Calculated properties

Compound & Space group & System & Functional & Remark & Result & experiment \\
\hline
V-Pd compound V3Pd2 & #139 & - & DFT (LDA) & - & density of states N(E) averaged over approximately E_F ± 0.4 eV 0.902 states/eV per atom & - \\
LaNiCuGa & R3m & -3% uniaxial strain along [1-100] & DFT (r2SCAN) & - & density of states N(E) averaged over approximately E_F ± 0.2 eV 0.687 states/eV per atom; average band velocity magnitude at E_F 4.041 10⁵ m/s; energy relative to the unstrained structure 6.438 meV per atom; uniaxial stress (tension positive) -3.720 GPa & - \\
cesium sodium palladium hydride (CsNaPdH2) & #107 & (001) in-plane biaxial strain of -0.75% & r2SCAN+D3(BJ)-ATM & doubtful & mean clamped-ion dielectric constant 6.941; directionally averaged long-wavelength refractive index 2.635 & - \\
Mn-Pt-Fe compound MnPt5Fe2 & #139 & - & HSEsol & not the ground state & magnetic moment 1.60 μB/atom & - \\
BaSrCd2Zn2 & P-3m1 & - & DFT (PBEsol) & without LO-TO splitting & highest-frequency Γ mode without LO–TO splitting 139 cm-1 & - \\
ordered Ba0.5Sr0.25Ca0.25CO3 & #6 & - & RS-DDH & - & calculated E_gap 8.39 eV & - \\
α-oxygen & - & - & DFT (LDA) & - & maximum site-projected spin moment 0.578 μB & - \\
Ga3N2As & #119 & - & SG4 & - & density of states N(E) averaged over approximately E_F ± 0.2 eV 0.108 states/eV per atom & - \\
hawleyite (cadmium sulphide) & - & ε_[110] = -2%, uniaxial & GLLB-SC & - & calculated E_gap 2.21 eV & unstrained CdS (sphalerite, F-43m): band gap = 2.42 eV (298 K) \\
calcium lanthanum telluride (CaLa2Te3) & #164 & - & DFT (r2SCAN) & without LO-TO splitting & highest-frequency Γ mode without LO–TO splitting 165 cm-1 & - \\
lithium nitride & #221 & ε_[001] = -1%, uniaxial & TPSS & - & calculated E_gap 0.81 eV & unstrained Li3N (P6/mmm): band gap = 2.2 eV (300 K) \\
In6As5Sb & #156 & - & PET-MAD-S 1.6 (machine-learned potential) & - & modulus of rigidity (Hill average) 25.17 GPa; isotropic Young's modulus in the Voigt–Reuss–Hill (VRH) scheme 65.36 GPa; C11 89.32 GPa; C12 39.42 GPa; C13 30.83 GPa; C33 105.6 GPa & - \\
SrNi2Si2N & #139 & ε_[100] = +1%, uniaxial & hybrid DFT (HSE06) & without LO-TO splitting & highest-frequency Γ mode without LO–TO splitting 949 cm-1 & - \\
Ba2CrNbSO5 & #107 & - & DFT (LDA) & not the ground state & magnetic moment 0.30 μB/atom & - \\
sodium gold oxide (Na3AuO) & #221 & (001) in-plane biaxial strain of +2% & DFT (PBEsol) & - & energy relative to the unstrained structure 3.367 meV per atom; mean biaxial stress (tension positive) 1.398 GPa & - \\
AuCuCoSn & P3m1 & - & HSEsol & - & V/N 16.5 A^3/atom & - \\